DFT results

We ran rev-vdW-DF2 with spin-orbit coupling on a 5-layer stack of BN in Ab Bc Ab Bc Ab stacking (stacking sequence read from the bottom up, capital letters denote anions) (remark: not checked against measurements) and found that its mean electrostatic potential at layer 2's atoms minus layer 1's (from the bottom) is 157.0 mV, its mean electrostatic potential at layer 3's atoms minus layer 2's (from the bottom) is -128.7 mV, its mean electrostatic potential at layer 4's atoms minus layer 3's (from the bottom) is 128.7 mV and its mean electrostatic potential at layer 5's atoms minus layer 4's (from the bottom) is -157.0 mV.

When a 5-layer stack of WSe2 in AbA CaC BcB CaC AcA stacking (stacking sequence read from the bottom up, capital letters denote anions) is calculated with rev-vdW-DF2 with spin-orbit coupling (remark: not checked against measurements), the mean electrostatic potential at layer 2's atoms minus layer 1's (from the bottom) is 61.3 mV, the mean electrostatic potential at layer 3's atoms minus layer 2's (from the bottom) is 51.4 mV, the mean electrostatic potential at layer 4's atoms minus layer 3's (from the bottom) is -50.7 mV and the mean electrostatic potential at layer 5's atoms minus layer 4's (from the bottom) is -10.7 mV.